crystal; symmetry; functional; V/N [Å^3/atom]
C18H14O2Se2; P-1; rVV10; 10.6